Simulation summary

| compound | space group | system | theory | result |
|---|---|---|---|---|
| Y2InGa3N6 | P31m, No. 157 | - | DFT (PBE) | mean electron effective mass 0.17 electron masses |
| Pd3As | I-4 | - | PET-MAD-S 1.6 (machine-learned potential) | volume 15.3 Å³ per atom |
| InGaMgO4 | R3m, No. 160 | - | RPBE | calculated band gap 1.82 eV |
| RuPt2Ni | P4/mmm | -1.2% uniaxial strain along [110] | SCAN | volume 13.2 Å³ per atom |
| Sr2RuSnO6 | I4/m, No. 87 | pressure: 2.5 GPa | SevenNet-0 (machine-learned potential) | volume 13.1 Å³ per atom |
| TlAlH4 | I4/mcm, No. 140 | biaxially strained by +3% in the (001) plane | GLLB-SC | hole mass (harmonic mean over directions) 0.424 m_e |
| CdZn2S2Te | P3m1 | +0.5% biaxial strain in the (11-20) plane | DFT (PBEsol) | lattice constant a 4.054 Å; lattice constant c 20.24 Å; density 5.037 g/cm³; mean distance to the nearest neighbour 2.434 Å; shortest distance from Cd to its first shell of neighbours 2.510 Å; longest distance from Cd to its first shell of neighbours 2.757 Å |
| GeF2 (germanium difluoride) | P2_12_12_1, No. 19 | biaxially strained by +0.5% in the (100) plane | HSE06@PBE | calculated smallest direct gap 5.581 eV |
| Pb3SnHf2O9 | P4/mmm | on the lattice of Pb3SnTi2O9 | hybrid DFT (HSE06) | calculated smallest direct gap 3.572 eV |
| HgCdSe2 | P3m1, No. 156 | - | DFT (PBEsol) | shear modulus (Hill average) 14.06 GPa; Young's modulus (Hill average) 38.67 GPa; elastic constant C11 71.74 GPa; elastic constant C12 45.32 GPa; elastic constant C13 37.05 GPa; elastic constant C33 81.25 GPa |
| CaF2-type cobalt disilicide | - | +1.6% (001) biaxial strain, out-of-plane dimension fixed | vdW-DF2 | density of states within about 0.2 eV of the Fermi level 0.446 states/eV per atom; mean Fermi velocity 6.277 10⁵ m/s; energy relative to the unstrained cell 6.120 meV/atom; mean in-plane stress, positive in tension 4.157 GPa |
| La2Sc2GeSi | I4mm | - | DFT (PBEsol) | density of states within about 0.2 eV of the Fermi level 1.260 states/eV per atom |